Calculated properties

film of α-CaF₂(110) on rhombohedral MgTiO₃(011̄2) / r2SCAN+rVV10 with HSE06 band edges / band offset VBM(CaF₂) − VBM(MgTiO₃): -2.30 eV / band offset CBM(CaF₂) − CBM(MgTiO₃): 1.93 eV
Fm-3m BaF2(111) on Fm-3m BaS(100) / r2SCAN+rVV10 with HSE06 band edges / band offset VBM(BaF₂) − VBM(BaS): -4.12 eV / band offset CBM(BaF₂) − CBM(BaS): 1.65 eV